With DD-PBE0 on HSE06 geometries, we obtain for a fluorine–phosphorus defect pair (FO–PSi) in HfSiO4 in No. 141 (charge +1, spin 1/2, about Cs symmetry, nucleus: P with 3 O at 1.54 Å, part of the defect and with the most spin) (remark: this charge is never the stable one) an integrated spin magnetization in the atom's Voronoi volume of 0.503 electrons.
With DFT (r2SCAN), we obtain for the Cl-doped coincidence interface between Ru(0001) and Ti(0001) (replacing ruthenium 0.3 Å away from the interface, one solute atom every 1.01 nm², titanium strained 2.2% and 2.2% to fit a 16:13 ratio of surface cells at 13.9° rotation) (remark: not checked against measurements; an idealized interface, with no sites tried inside the Ti; a lower structure may exist; a lower, rearranged form isn't counted; the solute relaxes over 1 Å off that site) a segregation energy relative to a substitutional site in bulk Ru (negative = favorable segregation) of -1.85 eV.
With r²SCAN+rVV10, we obtain for perovskite BaTiO3 with 1 Na for Ba and 1 Nb for Ti in 8 formula units (one quasi-random cell, stress-free, space group R3m) (remark: not checked against measurements) an effective number of nearest neighbors around Na of 10.0, a largest deviation of Na from its ideal lattice site of 0.34 Å, an average bond length at the Ti sites of 1.948 Å, a minimum Ti bond distance d_min of 1.837 Å, an effective number of nearest neighbors around Ti of 5.1 and a largest deviation of Ti from its ideal lattice site of 0.20 Å.
Calculations on a Ga atom (bonded to 4 O at 1.83 to 1.94 Å) in amorphous ternary oxide containing gallium and zinc in a mole ratio of 2 to 1 (pristine, quenched model 3) with DFT (r2SCAN) (remark: such values missed their lab check; a learned potential made the glass) yield a ⁷¹Ga quadrupole coupling constant (C_Q) of 20.8 MHz and an electric-field-gradient (EFG) asymmetry η of 0.67.
Calculations on the Cu_Al + B_i defect complex in Al in No. 225 (supercell of 108 sites, pair distance 4.41 Å, 1 shared host neighbour, B with 6 neighbouring Al) with PBEsol on rescaled r²SCAN geometries (remark: not checked against measurements; may not be converged with the k-mesh) yield a pair binding energy (positive when binding is favorable) of 0.020 eV.
Calculations on a fluorine–sulfur defect pair (FO–SO) in baddeleyite-type HfO2 (charge 0, spin 1/2, on the O site with 3 Hf at a mean 2.08 Å and the O site with 3 Hf at a mean 2.08 Å, about C1 symmetry, nucleus: S with 4 Hf at 2.40 to 3.03 Å, 1 F at 2.63 Å and 2 O at 2.73 to 2.75 Å, part of the defect, 2.4 Å from the atom with the most spin) with hybrid DFT (HSE06) (remark: this charge is never the stable one) yield a ³³S quadrupolar coupling constant CQ of -7.04 MHz, an EFG asymmetry (Vxx − Vyy)/Vzz of 0.55, an integrated spin magnetization in the atom's Voronoi volume of 0.018 electrons, a local s-channel spin population (PAW-sphere projection) of -0.001 electrons, a p-orbital spin population in the atom's PAW sphere of -0.004 electrons and a d-orbital spin population in the atom's PAW sphere of 0.005 electrons.
Calculations on the recoil ejection of InF from the surface of initially bare amorphous InGaZnO4, then modified (O replaced by 2 F: 0.9 per nm²) (kick along the outward normal to the group InF as a whole with ligands that it shared with its neighbours, which has 3 In-O and 1 F-Ga bonds to the surface and whose In lies 1.10 Å below the highest atom, 1.16 nm² cell at 0 K, one trajectory after a recoil of 13.1 eV) with r²SCAN molecular dynamics (remark: a learned potential made the glass) yield a force on InF at 132.43 fs (positive back toward the surface) of 1.71 eV/Å and a force on InF at 174.42 fs (positive back toward the surface) of 0.62 eV/Å.
Calculations on the band of the bend of SiH bonded to three Si (4 modes per cell) beside the reacting site before the step SiH2Cl2(g) → SiH2Cl* + Cl* (at two bonded surface atoms (bare Si and bare Si)) on otherwise hydrogen-covered silicon (110) face (1.3 nm² supercell) with DFT (PBEsol) (remark: not checked against measurements; rough, from few k-points) yield a per-cell infrared absorption intensity summed over x and y in the surface plane of 1100 km/mol.
With RPBE//r²SCAN+rVV10, we obtain for the reaction Ca* + F* + SiH4(g) → CaH* + SiH3F(g) at a top Ca atom (originally bonded to 7 F) on (111)-oriented CaF2 surface (surface unit cell of 1.52 nm²) (remark: not checked against measurements) a reaction energy of the ligand's uptake of 1.33 eV.
With r²SCAN with half a core hole, we obtain for an O atom (neighbours Ga at 1.92 Å (which has 4 O), In at 2.15 Å (5 O), Ga at 2.18 Å (5 O), In at 2.19 Å (5 O); 2.5 Å from the defect) at an O vacancy (charge +2; the missing O was bonded to 1 In and 2 Ga; nearest metals In at 2.2 Å, Ga at 2.7 Å, Ga at 2.8 Å, In at 3.3 Å and Ga at 3.5 Å) in amorphous oxide with a metal composition of In:Ga:Zn = 1:4:1 (1 eV broadening applied, energy calibrant: measured ZnO peak) (remark: not checked against measurements; a learned potential made the glass) a cross section at the 1st of 3 maxima in the O K-edge NEXAFS spectrum of 1.06 Mb, an O K-edge XAS intensity at the top of peak 2 of 3 (as a cross section) of 0.93 Mb and an O K-edge NEXAFS cross section at the 3rd of 3 maxima of 0.48 Mb.
Calculations on the V_Ti–S complex in TiAl3 in No. 139 (3 Ti and 9 Al around S, one Al hop giving V_Al + Al_Ti, vacancy E_f included, S uptake from H2S with H2 evolution, removed Ti relative to its elemental phase) with DFT (r2SCAN) (remark: not checked against measurements) yield a solution energy E_sol excluding zero-point energy of 2.35 eV and a ZPE-corrected solution energy of 2.26 eV.
Calculations on Ag on Ga's site in wurtzite GaN in P63mc (charge 0, spin 1, about Cs symmetry, nucleus: Ga with 4 N at 1.94 to 1.95 Å, 1.94 Å from the atom with the most spin, mean of 2 alike, the higher in axial coupling's size of 2 such) with DD-PBE0 on HSE06 geometries (remark: the isotropic part lacks core polarization) yield an isotropic hyperfine parameter a(⁶⁹Ga) of -27.8 MHz and a b(⁶⁹Ga) (axial hf term, A∥ = a + 2b) of 1.02 MHz.
Calculations on fluorine interstitial at the Ga-core 90-degree Shockley partial in GaSb in No. 216 (Burgers vector 1/6⟨112⟩, line along ⟨110⟩, glide plane (111), core structure: glide set, with the double-period reconstruction, one defect per 17.3 Å of line) with HSE06 on r²SCAN geometries (remark: the same calculation in r2SCAN missed its lab check in Si; depends on the cell, as carriers may sit on the other dislocation; an electronic state is unsure) yield an Eb to the dislocation (Eb > 0 attractive), EF − E_VBM = 0.1 eV of 0.06 eV and an Eb to the dislocation (Eb > 0 attractive), EF − E_VBM = 0.68 eV of 0.13 eV.
Calculations on the transition state for conversion of MoCl3F2 and HF into MoCl2F3 and HCl by homogeneous vapor-phase protonolysis (via the spin-doublet route) with ωB97X-D3(BJ) yield an imaginary-mode wavenumber (magnitude) of 618 cm⁻¹, a Hirshfeld group charge Q of the atoms originating from the first reactant of 0.10 e and a net spin population on the first reactant fragment of 0.97.
Calculations on the reaction Pb* + F* + HI(g) → PbI* + HF(g) at a top Pb atom (originally bonded to 7 F) on β-PbF2 (111) facet (surface unit cell of 1.35 nm²) with RPBE//r²SCAN+rVV10 (remark: not checked against measurements; may include a rearrangement of the surface) yield a reaction energy of the ligand's uptake of 0.53 eV.
With DD-PBE0 on HSE06 geometries, we obtain for a chromium dopant on a zirconium site (CrZr) in m-ZrO2 (charge -1, spin 3/2, about C1 symmetry, nucleus: Zr with 7 O at 2.05 to 2.27 Å, 3.12 Å from the atom with the most spin) (remark: hardly checked against measurements for such a metal; the isotropic part lacks core polarization) an anisotropic component (A∥ − A_iso)/2 of the ⁹¹Zr hyperfine tensor of -0.39 MHz.
Calculations on a Ga atom (bonded to 6 O; to 5 O without the defect; 2.35 Å from the defect) at interstitial H (charge -1; as a hydroxyl; nearest metals Ga at 2.3 Å, Ga at 2.5 Å, In at 2.5 Å, Ga at 2.9 Å and In at 3.0 Å) in amorphous ternary oxide containing indium and gallium in a mole ratio of 1 to 2 with DFT (r2SCAN) (remark: such values missed their lab check; a learned potential made the glass; metals trap two of the electrons, and in HSE06 such forms are almost never as stable as charge +1; includes a lasting rearrangement of the glass; the sign means little, as η is near 1) yield a ⁷¹Ga quadrupole coupling constant (C_Q) of 12.1 MHz and an electric-field-gradient (EFG) asymmetry η of 0.93.
With r²SCAN+rVV10, we obtain for the band of the Si-O stretch of OH bonded to Hf and Si (one mode per cell) at the reacting site before the step O-Hf(OMe)3* + H2O → O-Hf(OH)(OMe)2* + MeOH (earlier: Hf(OMe)4 monomer binds at O-H and loses OMe as MeOH) on (101)-oriented alpha-cristobalite SiO2 with 4.9 Q3 Si-OH surface sites per nm² (1.6 nm² supercell) (remark: not checked against measurements) a surface-normal component of the infrared intensity per cell of 73 km/mol.
Calculations on CH2OH* on Cl-precovered Rh(211), 5.6 Cl nm⁻² (1.07 nm² surface supercell) with RPBE//rev-vdW-DF2 (remark: the same calculation in rev-vdW-DF2 missed its lab check on clean surfaces) yield a formation energy (gas-phase references: CH4, H2O, H2) of 1.96 eV and an adsorption energy difference from the bare surface (positive if weaker) of 0.61 eV.
With DFT (r2SCAN), we obtain for an O atom (bonded to 2 Ga and 1 Zn at 1.84 to 2.14 Å) in amorphous oxide with a metal composition of In:Ga:Zn = 1:2:1 (pristine, quenched model 6) (remark: such values missed their lab check; a learned potential made the glass; the sign means little, as η is near 1) a ¹⁷O quadrupole coupling constant (C_Q) of -4.62 MHz and an electric-field-gradient (EFG) asymmetry η of 0.90.
With r²SCAN+rVV10, we obtain for the reaction In(OCH3)* + F* + CH3OH(g) → In(OCH3)2* + HF(g) at a top In atom (originally bonded to 3 O and 3 F) on fluorinated (111) facet of bixbyite In2O3 carrying 3.4 F per square nanometre (surface unit cell of 1.78 nm²) (remark: not checked against measurements) a reaction energy of the ligand's uptake of 0.14 eV.
With r²SCAN ΔSCF on HSE06 geometries, we obtain for an Al atom (bonded to 4 O at 1.80 to 2.18 Å and 1 S at 2.33 Å; bonded to the added S; 1.5 Å into the amorphous Al2O3 from the interface) at an O vacancy with added S (charge 0; 0.4 Å into the amorphous Al2O3 from the interface) in a stack of a-Al2O3 on a-In3GaZn2O8 (remark: atoms' shifts narrowly missed their lab check; one small model of the interface; includes a wider rearrangement of the stack; the frozen core made Al's shifts 12% off in test molecules) a change in the same atom's Al 2p binding energy on introducing the defect of -0.08 eV.
With DFT (PBEsol), we obtain for cleavage along a (100) plane doped with Sb at Fe sites in Fe in No. 229 (Sb coverage 3.22 atoms nm⁻² or 1 per 4 primitive 1×1 cells, no net cell charge, cleavage through a 1.39 Å interlayer gap) a maximum atomic moment m_max at a rigid cleavage opening of 2.2 Å of 2.89 μB and a maximum local magnetic moment at large rigid separation of 2.87 μB.
Calculations on the reaction CO2* → CO* + O* on Ir(211) precovered with 7.3 CO per nm² (1.09 nm² surface supercell) with r²SCAN+rVV10//rev-vdW-DF2 (remark: not checked against measurements; the layer rearranges into a lower form than its reference; the layer rearranges into a higher form than its reference, and a lower one may exist; the layer has a lower arrangement that the search missed) yield a ΔrE for separately adsorbed species of -0.52 eV.